First-principles data

PET-OMAD-S (machine-learned potential) gives half-Heusler CaLiP a bulk modulus B of 45 GPa.
PBEsol predicts that AuBaSi₂Ge [I4mm, No. 107] has a lowest q = 0 optical phonon frequency ν_opt (minus sign if imaginary) of 89.86 1/cm, a phonon-limited basal-plane resistivity at 300 K of 12.45 micro-ohm cm, a phonon-limited resistivity along the c axis at 300 K of 74.15 micro-ohm cm, an electron-phonon interaction constant lambda of 0.376 and an electronic MFP λe (T = 300 K) of 11.41 nm.
r²SCAN gives Rh₇Ti [Fm-3m, No. 225] ((001) in-plane biaxial strain of +3%) an average volume per atom of 14.2 A^3/atom.
PET-OMat-S (machine-learned potential) gives L12 Pd₃Pt ((001) in-plane biaxial strain of -1%) an energy difference ΔE with respect to the unstrained lattice of 1.199 meV atom⁻¹ and an average in-plane normal stress (+ tensile, − compressive) of -1.317 GPa.
r²SCAN predicts that Cu₄MnMgSi₂S₈ [Pm, No. 6] has a magnetic moment per atom of 0.31 μB per atom.
rVV10 predicts that SnHfS₄ [P3m1, No. 156] (uniaxial strain ∥ [1-100]: +4.5%) has an energy difference ΔE with respect to the unstrained lattice of 16.04 meV atom⁻¹ and a longitudinal stress in uniaxial tension (+) or compression (−) of 4.785 GPa.
TASK predicts that Y₂MgSiO₆ [I4/m, No. 87] (at the lattice parameters of MgLa₂SiO₆) has a calculated band gap of 4.91 eV.
PET-OMat-S (machine-learned potential) predicts that In3GaSb4 [P-4m2] has an average volume per atom of 34.9 A^3/atom.
rev-vdW-DF2 predicts that W₃S₅Te [Cm, No. 8] (remark: doubtful: it includes the strain energy of another functional's geometry) has an E_form of -0.79 eV atom⁻¹.
r2SCAN+rVV10 gives BaWF6 [Fm-3m] (+2% uniaxial strain along [001]) (remark: doubtful: the average over energy may be far from the value at the Fermi level itself, and can even change the other way) a density of states within about 0.2 eV of the Fermi energy of 1.966 states/eV per atom.
SCAN predicts that RuMoGe [P-6m2, No. 187] has a density of states within about 0.2 eV of the Fermi energy of 0.330 states/eV per atom and a ⟨vF⟩ of 5.556 10⁵ m/s.
GFN1-xTB (tight binding) gives Al₆P₅As [P-4m2, No. 115] (+1.6% strain along [001], no Poisson relaxation) an energy difference ΔE with respect to the unstrained lattice of 1.733 meV atom⁻¹ and a longitudinal stress in uniaxial tension (+) or compression (−) of 1.561 GPa.